DFT results

* aminated (001) surface of monoclinic HfO2 with bridging NH2 and OH densities of 3.8 and 3.8 nm⁻², respectively, reaction N-H* + Hf(NMe2)4 → N-Hf(NMe2)3* + HNMe2 (Hf(NMe2)4 = tetrakis(dimethylamido)hafnium), 1.06 nm² of surface per supercell: r2SCAN+rVV10 (remark: the slab has a lower form) length of the Hf-N bond created by the reaction, measured in the product 2.12 Å
* clean (100) surface of TiN, reaction GaMe3 → GaMe2* + Me* (GaMe3 = trimethylgallium) at a full inhibitor layer of butanethiol (bound by BuSH → C4H9S* + ½ H2; 5.6 per nm²), 1.78 nm² of surface per supercell: optB88-vdW//r2SCAN+rVV10 (remark: not checked against measurements; from a constrained structure, not a true saddle; its electronic state is in doubt; the inhibitors move aside, over an unknown barrier; the reference layer relaxed to a lower form) activation barrier relative to the adsorbed state 3.77 eV
* clean (110) facet of W, tricarbonyl(trimethylenemethane)ruthenium adsorbed on a full inhibitor layer of butanal (bound by butanal → C4H7O* + ½ H2; 4.0 per nm²), less one molecule per cell,, 1.48 nm² of surface per supercell: transition-state theory on optB88-vdW//r2SCAN+rVV10 (remark: not checked against measurements; it binds more strongly between the inhibitors; with estimated vibrations) common logarithm of k_des in s⁻¹ for the molecularly adsorbed species leaving intact at 150 °C 5.5, common logarithm of k_des in s⁻¹ for the molecularly adsorbed species leaving intact at 250 °C 8.3, common logarithm of k_des in s⁻¹ for the molecularly adsorbed species leaving intact at 350 °C 10.2
* a-SiO2 (4.1 OH/nm²), reaction [C4H12NSi]* + RuCpEt(CO)2 → [C4H12NSi]Ru(C5H5)Et(CO)* + CO (RuCpEt(CO)2 = dicarbonyl(cyclopentadienyl)(ethyl)ruthenium) at a full inhibitor layer of bis(dimethylamino)dimethylsilane (bound by SiMe2(NMe2)2 + H* → SiC4H12N* + C2H7N; 2.1 per nm²), less one molecule per cell,, 1.45 nm² of surface per supercell: r2SCAN+rVV10 (remark: an unconfirmed saddle; one patch of a glass that a learned potential made; the reference layer relaxed to a lower form; the slab has a lower form) Ru–N distance of the forming or breaking bond in the activated complex 3.03 Å, Ru–C distance of the forming or breaking bond in the activated complex 2.75 Å
* clean (111) facet of Cu, reaction Ru(EtCp)2 → C14H17Ru* + H* (by C-H scission; Ru(EtCp)2 = bis(ethylcyclopentadienyl)ruthenium) at a full inhibitor layer of thiophene (bound by thiophene → C4H3S* + ½ H2; 4.7 per nm²), 1.48 nm² of surface per supercell: r2SCAN+rVV10 (remark: not checked against measurements; the inhibitors move aside, over an unknown barrier) E(adsorbed products) − E(separated reactants) 1.26 eV
* clean (0001) facet of Ru, reaction Rh(acac)3 → C15H20O6Rh* + H* (by C-H scission; Rh(acac)3 = tris(acetylacetonato)rhodium) at a full inhibitor layer of aniline (bound by aniline → C6H6N* + ½ H2; 1.9 per nm²), 10 Pa gas pressure, 1.57 nm² cell: transition-state theory on r2SCAN+rVV10 (remark: not checked against measurements; with estimated vibrations) Arrhenius activation energy for reaction from the adsorbed state (250 °C) 0.27 eV, log10(ν / s⁻¹) of the reaction out of the adsorbed state at 250 °C 9.1, log10 of the surface reaction rate constant relative to the adsorbed state, k in s⁻¹, T = 250 °C 6.5, log10 of the reverse rate constant in s⁻¹ at 250 °C 5.2, base-10 logarithm of the reactive sticking coefficient, 250 °C -3.5